GGA-PBEsol gives Ni2NBr in P3m1 (at a pressure of 15 GPa) a relative change in volume ΔV/V0 of -9.742 %.
PBE+D3(BJ) gives GeSiC2 in R3m (at 4 GPa) a relative change in volume ΔV/V0 of -24.51 %.
GGA-PBEsol predicts that Al2PSb in P4/mmm (at 3 GPa) has a relative change in volume ΔV/V0 of -3.374 %.
GGA-PBEsol gives Bi3As5 in R3m (at a pressure of 2 GPa) a relative change in volume ΔV/V0 of -3.691 %.
rev-vdW-DF2 gives ordered Si2.5Sn0.5C2 in R3m (at a pressure of 3 GPa) a relative change in volume ΔV/V0 of -2.532 %.
GGA-PBE gives NaLaZr2O6 in P4/mmm (at a pressure of 8 GPa) a relative change in volume ΔV/V0 of -4.542 %.
GGA-PBE predicts that ordered GaAs0.5Sb0.5 in P-4m2 (at a pressure of 2 GPa) has a relative change in volume ΔV/V0 of -3.148 %.
GGA-PBEsol gives D022 TiAl3 (at a pressure of 3 GPa) a relative change in volume ΔV/V0 of -2.523 %.
r²SCAN gives RuSn2 in I4/mcm (at 20 GPa) a relative change in volume ΔV/V0 of -10.71 %.
r²SCAN gives NbTaCSi in R3m (at 2.5 GPa) a relative change in volume ΔV/V0 of -1.207 %.
r2SCAN+D3(BJ) gives GeC in P63/mmc (at 1.5 GPa) a relative change in volume ΔV/V0 of -4.620 %.
GGA-PBEsol predicts that MgLaLuO4 in I4mm (at a pressure of 3 GPa) has a relative change in volume ΔV/V0 of -1.883 %.
r²SCAN gives GaAl5P3As3 in P3m1 (at a pressure of 1 GPa) a relative change in volume ΔV/V0 of -1.196 %.
PBE+D3(BJ) predicts that CdZrO2Br2 in P4mm (at a pressure of 1 GPa) has a relative change in volume ΔV/V0 of -2.872 %.
GGA-PBE gives HfZr2O6 in I4/mmm (at a pressure of 1.5 GPa) a relative change in volume ΔV/V0 of -0.614 %.
GGA-PBEsol gives Ga5Al2SbAs6 in R3m (at a pressure of 8 GPa) a relative change in volume ΔV/V0 of -9.299 %.
r²SCAN gives SrZrSe3 in P6_3/mmc (at a pressure of 1.5 GPa) a relative change in volume ΔV/V0 of -3.334 %.
GGA-PBEsol predicts that YNbO4 in I-4m2 (at a pressure of 12 GPa) has a relative change in volume ΔV/V0 of -6.383 %.
PBE+D3(BJ) predicts that CdSn2ZnO4 in P4mm (at 1.5 GPa) has a relative change in volume ΔV/V0 of -4.348 %.
GGA-PBEsol gives SrZr3O6 in R32 (at a pressure of 10 GPa) a relative change in volume ΔV/V0 of -5.682 %.
LDA predicts that Ti2Fe4SnC in P4/mmm (at a pressure of 5 GPa) has a relative change in volume ΔV/V0 of -1.903 %.
r²SCAN predicts that Ag3AsSe3 in R3c (at a pressure of 6 GPa) has a relative change in volume ΔV/V0 of -13.44 %.
GGA-PBE gives rutile-type RuO2 (at a pressure of 4.5 GPa) a relative change in volume ΔV/V0 of -1.706 %.
GGA-PBE predicts that Ta3Co8Al in R3m (at a pressure of 10 GPa) has a relative change in volume ΔV/V0 of -3.944 %.